Calculated properties

ScSbO3 in R3m, rhombohedral by HSE06 hybrid DFT → calculated energy band gap 4.72 eV
silver aluminum telluride AgAlTe2, thin film exposing the (010) face, approximately 9 Å thick, {110} in cubic notation, with selenium replacing the outermost tellurium by TM → electron affinity χ 4.23 eV
BaZnGa2Al in I-4m2, neutral Al-on-Zn antisite, 25-atom cell, from the pure elements by r2SCAN meta-GGA → E_f -0.17 eV
Mg2GeSiN4 in Pmn2_1, orthorhombic, point defect In_Si, substituted fraction x = 1/4 by MACE-MPA-0 (machine-learned potential) → substitution energy E_sub 4.37 eV
Cs4TeHI (100) surface in I4mm, tetragonal, slab thickness = 5.6 Å by HSEsol → calculated smallest valence-to-conduction band gap at the same k-point 2.635 eV
HfNb6Mo2 intermetallic, thin film exposing the (001) face, roughly 9 angstroms thick, using the ordered phase's crystallographic axes by r2SCAN meta-GGA → work function Φ 3.57 eV
La2Ni2Ga intermetallic in C2/c, monoclinic, (010) face, slab thickness = 11.0 Å by r2SCAN+rVV10 → surface energy σ 1.34 J/m^2
Hf2ZrRhAu2Al3 in Amm2, (010) surface, 5.8 Å film by GGA-PBEsol → work function Φ 3.71 eV
TiRhCo4 intermetallic in F-43m, cubic, neutral point defect V_Co, supercell size: 24 atoms by AM05 (remark: doubtful) → DOS within ~0.4 eV of EF 1.265 states/eV per atom, near-EF spin polarization -53.47 %, total spin moment ms of the cell 22.34 μB, maximum site-projected spin moment 1.528 μB
AuAg5 intermetallic in P4/mmm, tetragonal, (110) face, slab thickness = 8.1 Å by HSE06 hybrid DFT → work function Φ 4.11 eV
FeCo2Pt intermetallic in I-4m2, tetragonal, (100) face, slab thickness = 7.2 Å by HSE06 hybrid DFT → net spin moment 1.90 μ_B/atom
In7AlP4As4 in Cmm2, orthorhombic, neutral point defect P_As (next to 4 In), supercell size: 32 atoms by r2SCAN meta-GGA → calculated largest energy gap near the Fermi level 0.828 eV, calculated E_LUMO − E_HOMO 0.828 eV